{"formula": "Co7Pt", "sg": "Fm-3m", "case": "Cu_Co (next to 12 Co), 1/28 substitution", "xc": "MS-PBEl", "average DOS within approximately ±0.4 eV of the Fermi level [states/eV per atom]": 0.737, "spin polarization near the Fermi level [%]": -58.79, "total spin moment ms of the cell [Bohr magnetons]": 51.1, "maximum spin magnetic moment on a single atom [Bohr magnetons]": 1.892}
{"formula": "In3La3Rh2", "sg": "P-1", "xc": "r²SCAN+SOC", "average DOS within approximately ±0.4 eV of the Fermi level [states/eV per atom]": 0.514}
{"formula": "AlTi2W", "sg": "Fm-3m", "case": "Nb_Ti, 1/16 substitution", "xc": "optB88-vdW", "average DOS within approximately ±0.4 eV of the Fermi level [states/eV per atom]": 0.681}
{"formula": "AlZn3Zr4", "sg": "P4/mmm", "case": "neutral Vac_Zn (site 1 of 2), 32 atoms/cell", "xc": "r²SCAN", "average DOS within approximately ±0.4 eV of the Fermi level [states/eV per atom]": 0.724}
{"formula": "PdTe2", "sg": "P-3m1", "case": "Zr_Pd, 1/9 substitution", "xc": "HSE", "average DOS within approximately ±0.4 eV of the Fermi level [states/eV per atom]": 0.370}
{"formula": "AuN2SbTi4", "sg": "P-6m2", "xc": "HISS", "average DOS within approximately ±0.4 eV of the Fermi level [states/eV per atom]": 0.507}
{"formula": "HfTiIr2Co2Zn2", "sg": "P-4m2", "case": "neutral Zn vacancy (site 1 of 2), 32-atom cell", "xc": "r²SCAN+SOC", "remark": "doubtful: the average over energy may be far from the value at the Fermi level itself, and can even change the other way", "average DOS within approximately ±0.4 eV of the Fermi level [states/eV per atom]": 0.371}
{"formula": "CaPtGeSi2", "sg": "I4mm", "case": "As substituting for Ge, 1 in 9", "xc": "HISS", "average DOS within approximately ±0.4 eV of the Fermi level [states/eV per atom]": 0.218}